## non-crystalline In–Ga–Zn oxide with [In]:[Ga]:[Zn] = 1:4:1, O atom (bonded to 2 Ga and 1 Zn; to 2 Ga and 2 Zn without the defect; 3.77 Å from the defect) at interstitial H (charge -1; as H on metal; nearest metals Zn at 1.8 Å, In at 1.9 Å, Ga at 2.9 Å, Zn at 2.9 Å and In at 3.1 Å)
r2SCAN results
remark: not checked against measurements; a learned potential made the glass; usually not the lowest form at this charge; without the cell's charged background, about 0.2 eV higher per unit of positive charge; with the core hole its sign may differ
initial-state O 1s core-level shift (CLS) from the mean O binding energy in the defect-free film: 0.08 eV
ΔEB(O 1s, initial state) with respect to the same site in the defect-free cell: -0.26 eV